MgIrZn in Imma
functional: PBEsol
B0: 142 GPa